Simulation summary

Task: estimate the PET-OMat-S (machine-learned potential) result for Si4Sn3Ge (P-43m).
Answer: formation energy per atom 0.14 eV/atom

Task: estimate the LDA result for Zn3Cd2S4Se (Cm) (remark: doubtful: it includes the strain energy of another functional's geometry).
Answer: formation energy per atom -0.74 eV/atom

Q: What does PBEsol give for SnSi5Ge6 (Pm) (remark: doubtful: it includes the strain energy of another functional's geometry)?
A: The formation energy per atom is 0.04 eV/atom.

Q: What does r2SCAN give for In4AlSb5 (I-4) (remark: doubtful: it includes the strain energy of another functional's geometry)?
A: The formation energy per atom is -0.25 eV/atom.

Task: estimate the PBE+D3(BJ) result for Sb2SSeTe (R3m).
Answer: formation energy per atom -0.20 eV/atom

Q: What does PBEsol give for CsNaAu2 (P4/mmm) (remark: doubtful: it includes the strain energy of another functional's geometry)?
A: The formation energy per atom is -0.14 eV/atom.

Q: What does r2SCAN give for Ti6BGaSi (P-6)?
A: The formation energy per atom is -0.60 eV/atom.

Q: What does PBE give for Ge4Te3Se (R3m)?
A: The formation energy per atom is -0.12 eV/atom.

Task: estimate the PBEsol result for LaScTa2O8 (I-4).
Answer: formation energy per atom -3.22 eV/atom

Task: estimate the PBE result for Sc4InGa (P-6m2).
Answer: formation energy per atom -0.42 eV/atom

Task: estimate the PET-OMat-S (machine-learned potential) result for Ni6Cd2HgPb3 (P-6m2).
Answer: formation energy per atom 0.06 eV/atom

Q: What does PBE give for BeZn3O4 (Cm)?
A: The formation energy per atom is -1.68 eV/atom.

Q: What does RPBE+D3 give for In6AsP2Sb3 (P31m)?
A: The formation energy per atom is -0.14 eV/atom.

Task: estimate the r2SCAN result for a sheet of ZrSnTi2Se8 (remark: doubtful: it includes the strain energy of another functional's geometry).
Answer: formation energy per atom -1.08 eV/atom

Task: estimate the PBE result for PdNiSi2 (Pmn21).
Answer: formation energy per atom -0.44 eV/atom

Task: estimate the PBEsol result for Sn3SiGe (Pm).
Answer: formation energy per atom 0.08 eV/atom